Calculated properties

Q: What does r²SCAN+rVV10 with spin–orbit coupling give for gallium ad-atom on a single freestanding sheet of 2H-phase MoS2 (remark: depends on the cell's size; a carrier spreads over the cell; such values missed their lab check)?
A: The transition level ε(0/1+) measured from the VBM is 1.31 eV, the transition level ε(0/1+) measured down from the CBM is 0.42 eV and the absolute (+1/0) transition level (vacuum level = 0) is -4.82 eV.

Task: estimate the HSE06 result for substitutional scandium on the silicon site in 3C-SiC (N↑ − N↓ equivalent to 0 μB at q = +1 and 1 μB at q = 0) (remark: the spin is unsure; may be a broken-symmetry spin state).
Answer: transition level ε(0/1+) measured from the VBM 0.05 eV and transition level ε(0/1+) measured down from the CBM 2.18 eV

Q: What does r²SCAN give for Ni on Hf's site in HfSiO4 [I41/amd] (net spin 3 μB at charge +1 and 2 μB at charge 0) (remark: the spin is unsure; this method missed its lab check)?
A: The transition level ε(0/1+) measured from the VBM is 0.61 eV and the transition level ε(0/1+) measured down from the CBM is 5.38 eV.

Q: What does DD-RSH-CAM give for substitutional platinum on the aluminum site in α-Al2O3 (remark: spin-orbit coupling matters here, and is left out; less sure for a partly filled d or f shell; an unsure finite-size correction; the host's gap may be too wide)?
A: The transition level ε(5-/3-) measured from the VBM is 8.92 eV and the transition level ε(5-/3-) measured down from the CBM is 1.07 eV.

Q: What does HSE06 give for the gold interstitial in rhombohedral BaTiO3 (remark: a lower state may be missing; spin-orbit coupling matters here, and is left out; less sure for a partly filled d or f shell; the carriers may be the host's own; a charge may not be stable; the host's gap is unsure; this method missed its lab check)?
A: The transition level ε(3+/4+) measured from the VBM is 0.37 eV and the transition level ε(3+/4+) measured down from the CBM is 3.79 eV.

Q: What does rev-vdW-DF2 give for free-standing puckered SnS ML with F at one S site (remark: a carrier spreads over the cell; one charge is never the lowest in HSE06 (negative U); its spin or shape changed in this method; such values missed their lab check)?
A: The transition level ε(0/1+) measured from the VBM is 1.19 eV, the transition level ε(0/1+) measured down from the CBM is 0.32 eV, the absolute (+1/0) transition level (vacuum level = 0) is -3.61 eV, the transition level ε(1-/0) measured from the VBM is 1.33 eV, the transition level ε(1-/0) measured down from the CBM is 0.18 eV and the absolute (0/-1) transition level (vacuum level = 0) is -3.46 eV.

Q: What does HSE06 give for the nitrogen interstitial in rhombohedral Bi2Se3 (remark: a lower state may be missing; spin-orbit coupling matters here, and is left out; this method missed its lab check)?
A: The transition level ε(1-/2+) measured from the VBM is 0.36 eV and the transition level ε(1-/2+) measured down from the CBM is 0.48 eV.

Q: What does r²SCAN give for an oxygen antisite on the nitrogen site complexed with a nitrogen antisite on the oxygen site in sinoite (Si2N2O) (lowest formation energy configuration for each q) (remark: its two charges lie on unlike sites or axes; not checked against measurements)?
A: The transition level ε(0/1+) measured from the VBM is 0.53 eV, the pressure derivative of the (+1/0) level position above the valence-band maximum is 9 meV/GPa and the pressure coefficient of the depth of the (+1/0) charge transition level below the conduction band edge is 58 meV/GPa.

Q: What does HSE06 give for substitutional aluminum on the titanium site in cubic SrTiO3 [No. 221] (remark: the host's gap is unsure; not checked against measurements)?
A: The transition level ε(1-/1+) measured from the VBM is 0.62 eV and the transition level ε(1-/1+) measured down from the CBM is 2.71 eV.

Q: What does r²SCAN give for substitutional ruthenium on the tin site in cassiterite (SnO2) (N↑ − N↓ equivalent to 3 μB at q = +1 and 2 μB at q = 0) (remark: this method missed its lab check)?
A: The transition level ε(0/1+) measured from the VBM is 0.82 eV and the transition level ε(0/1+) measured down from the CBM is 0.95 eV.

Task: estimate the HSE06 result for substitutional zirconium on the aluminum site complexed with substitutional oxygen on the nitrogen site in 2H-AlN (lowest formation energy configuration for each q) (remark: the spin is unsure; not checked against measurements).
Answer: transition level ε(1-/0) measured from the VBM 4.69 eV, pressure derivative of the (0/-1) level position above the valence-band maximum 28 meV/GPa and pressure coefficient of the depth of the (0/-1) charge transition level below the conduction band edge 15 meV/GPa

Task: estimate the r²SCAN+rVV10 on r²SCAN geometries result for an extra Au atom in amorphous SiO2 (mean over cells' lowest sites) (remark: not checked against measurements; a learned potential made the glass).
Answer: transition level ε(0/1+) measured from the VBM 3.26 eV and transition level ε(1-/0) measured from the VBM 3.88 eV

Task: estimate the HISS result for substitutional cadmium in diamond (C) (N↑ − N↓ equivalent to 3 μB at q = +1 and 2 μB at q = 0) (remark: this method missed its lab check).
Answer: transition level ε(0/1+) measured from the VBM 1.93 eV and transition level ε(0/1+) measured down from the CBM 4.09 eV

Q: What does DD-r²SCAN give for Mo on In's site in zinc-blende InP [F-43m] (net spin 2 μB at charge +1 and 1 μB at charge 0)?
A: The transition level ε(0/1+) measured from the VBM is 1.15 eV and the transition level ε(0/1+) measured down from the CBM is 0.33 eV.

Q: What does r²SCAN give for Y on Hf's site next to interstitial H in monoclinic HfO2 [P21/c] (in its lowest form at each charge) (remark: the pair may not be bound; not checked against measurements)?
A: The transition level ε(2-/0) measured from the VBM is 3.48 eV, the pressure derivative of the (0/-2) level position above the valence-band maximum is 15 meV/GPa and the pressure coefficient of the depth of the (0/-2) charge transition level below the conduction band edge is -9 meV/GPa.

Task: estimate the HSE06 result for the zinc vacancy complexed with substitutional nitrogen on the oxygen site in wurtzite ZnO (N↑ − N↓ equivalent to 2 μB at q = -1 and 1 μB at q = -2) (remark: one charge is never the lowest (negative U)).
Answer: transition level ε(2-/1-) measured from the VBM 1.44 eV and transition level ε(2-/1-) measured down from the CBM 1.10 eV

Task: estimate the DD-RSH-CAM result for substitutional carbon on the selenium site in MgZn3Se4 [No. 215] (ordered alloy) (remark: a charge may not be stable).
Answer: transition level ε(0/1+) measured from the VBM 0.83 eV and transition level ε(0/1+) measured down from the CBM 2.54 eV

Task: estimate the r²SCAN result for an extra Au atom in organosilicate glass (SiCOH) with one methyl group to each Si (mean of per-cell minimum-energy sites) (remark: not checked against measurements; the glass is a bond-switching model; inside a band).
Answer: transition level ε(1+/2+) measured from the VBM -0.66 eV

Q: What does HSE06 give for substitutional scandium on the magnesium site complexed with substitutional boron on the magnesium site in periclase (MgO) (lowest formation energy configuration for each q) (remark: not checked against measurements)?
A: The transition level ε(1+/2+) measured from the VBM is 5.34 eV, the pressure derivative of the (+2/+1) level position above the valence-band maximum is -14 meV/GPa and the pressure coefficient of the depth of the (+2/+1) charge transition level below the conduction band edge is 79 meV/GPa.

Task: estimate the HSE06 result for substitutional ruthenium on the bismuth site in Aurivillius-phase SrBi2Ta2O9 [No. 36] (remark: less sure for a partly filled d or f shell; the host's gap is unsure).
Answer: transition level ε(3+/4+) measured from the VBM 0.79 eV, transition level ε(3+/4+) measured down from the CBM 2.96 eV, transition level ε(2+/3+) measured from the VBM 1.39 eV, transition level ε(2+/3+) measured down from the CBM 2.37 eV, transition level ε(1+/2+) measured from the VBM 1.72 eV and transition level ε(1+/2+) measured down from the CBM 2.04 eV

Task: estimate the HSE06 result for interstitial W in cubic La2O3 [Ia-3] (remark: a lower state may be missing; spin-orbit coupling matters here, and is left out; less sure for a partly filled d or f shell; r2SCAN misplaces the host's 4f levels; a charge may not be stable; the host's gap may be too narrow; this method missed its lab check).
Answer: transition level ε(4+/5+) measured from the VBM 2.42 eV, transition level ε(4+/5+) measured down from the CBM 2.53 eV, transition level ε(3+/4+) measured from the VBM 2.55 eV, transition level ε(3+/4+) measured down from the CBM 2.40 eV, transition level ε(2+/3+) measured from the VBM 3.41 eV and transition level ε(2+/3+) measured down from the CBM 1.54 eV

Task: estimate the DD-RSH-CAM + a hydrogenic model with r²SCAN's band mass result for Gd on Zn's site in MgZnO2 [Pmc21] (an ordered alloy) (remark: the host's gap may be too wide; this method missed its lab check; 4f levels left out).
Answer: transition level ε(0/1+) measured from the VBM 5.65 eV and transition level ε(0/1+) measured down from the CBM 0.08 eV

Task: estimate the PBEsol on r²SCAN geometries result for cobalt interstitial in amorphous WO3 (mean of per-cell minimum-energy sites) (remark: not checked against measurements; a learned potential made the glass).
Answer: transition level ε(2+/3+) measured from the VBM 0.98 eV

Q: What does r²SCAN+rVV10 give for a single gold atom adsorbed on a suspended BiOCl monolayer (remark: depends on the cell's size; the same atoms are lower as another defect; one charge is never the lowest in HSE06 (negative U); such values missed their lab check)?
A: The transition level ε(1-/0) measured from the VBM is 2.37 eV, the transition level ε(1-/0) measured down from the CBM is 0.82 eV and the absolute (0/-1) transition level (vacuum level = 0) is -5.34 eV.

Task: estimate the r²SCAN with HSE06 band edges + a polaron self-interaction correction result for substitutional barium on the aluminum site in InAl3As4 [No. 215] (ordered alloy) (remark: may be too deep; this method missed its lab check).
Answer: transition level ε(1-/0) measured from the VBM 0.94 eV and transition level ε(1-/0) measured down from the CBM 1.21 eV

Q: What does HSE06 give for interstitial Ni in cubic Sc2O3 [Ia-3] (remark: a lower state may be missing; less sure for a partly filled d or f shell; the host's gap may be too narrow; this method missed its lab check)?
A: The transition level ε(1+/2+) measured from the VBM is 3.24 eV, the transition level ε(1+/2+) measured down from the CBM is 2.48 eV, the transition level ε(0/1+) measured from the VBM is 4.30 eV and the transition level ε(0/1+) measured down from the CBM is 1.41 eV.

Task: estimate the r²SCAN with HSE06 band edges result for substitutional iron on the titanium site in Pb2ZrTiO6 [No. 160] (remark: less sure for a partly filled d or f shell; the host's gap is unsure; this method missed its lab check).
Answer: transition level ε(1-/1+) measured from the VBM 0.93 eV, transition level ε(1-/1+) measured down from the CBM 2.95 eV, transition level ε(2-/1-) measured from the VBM 3.02 eV and transition level ε(2-/1-) measured down from the CBM 0.86 eV

Task: estimate the HSE06 result for Li on Ge's site in alpha-quartz GeO2 [P3121] (remark: not converged with the cell's size; the host's gap may be too narrow).
Answer: transition level ε(2+/3+) measured from the VBM 1.84 eV and transition level ε(2+/3+) measured down from the CBM 3.74 eV

Q: What does HSE06 give for Si substitutional at the Se site of freestanding single-layer 1T-SnSe2 (remark: the carrier is lower when delocalised; the same atoms are lower as another defect; one charge is never the lowest in HSE06 (negative U); such values missed their lab check)?
A: The transition level ε(1-/0) measured from the VBM is 2.05 eV, the transition level ε(1-/0) measured down from the CBM is -0.53 eV and the absolute (0/-1) transition level (vacuum level = 0) is -4.53 eV.

Q: What does HISS give for substitutional silver on the gallium site in zinc blende GaP (N↑ − N↓ equivalent to 1 μB at q = -1 and 0 μB at q = -2) (remark: this method missed its lab check)?
A: The transition level ε(2-/1-) measured from the VBM is 0.97 eV and the transition level ε(2-/1-) measured down from the CBM is 1.57 eV.

Q: What does HSE06 give for C on Al's site in Al7BN8 [Cm] (an ordered alloy, on the 4b site with 4 N neighbours at a mean 1.90 Å) (remark: the host's gap may be too narrow; this method missed its lab check)?
A: The transition level ε(3-/1-) measured from the VBM is 4.36 eV and the transition level ε(3-/1-) measured down from the CBM is 0.69 eV.

Task: estimate the HSE06 result for substitutional chlorine on the arsenic site in ZB GaAs (N↑ − N↓ equivalent to 0 μB at q = +2 and 1 μB at q = +1) (remark: one charge is never the lowest (negative U)).
Answer: transition level ε(1+/2+) measured from the VBM 1.28 eV and transition level ε(1+/2+) measured down from the CBM 0.07 eV